Simulation summary

| Compound | Space group | Theory | Magnetic moment [μB per atom] |
|---|---|---|---|
| Ca1 H3 Li1 | Pnma | DFT-r2SCAN | 0.00 |
| InAsO3 | R-3 | vdW-DF3-opt2 | 0.00 |
| O7 Sn1 Ta2 | I$\bar{4}$m2 | r²SCAN+rVV10 | 0.00 |
| B4 Ba1 O7 | Pmn2$_{1}$ | DFT-r2SCAN | 0.00 |
| BaCdGeS4 | Ama2 | DFT-PBEsol | 0.00 |
| Ir2 Si2 Zr1 | P4/nmm | DFT-r2SCAN | 0.00 |
| B2 Ir6 Sb2 Sn3 | P$\bar{6}$2m | DFT-r2SCAN | 0.00 |
| Ge2 Ni3 Zn2 | R$\bar{3}$m | DFT-r2SCAN | 0.00 |
| B8 Nb5 S2 | P$\bar{3}$m1 | DFT-r2SCAN | 0.00 |
| B1 Ca1 H7 Sr1 | P2$_{1}$/c | DFT-r2SCAN | 0.00 |
| Be1 O4 W1 | I$\bar{4}$ | rev-vdW-DF2 | 0.00 |
| NaLiSe | P63/mmc | DFT-PBE | 0.00 |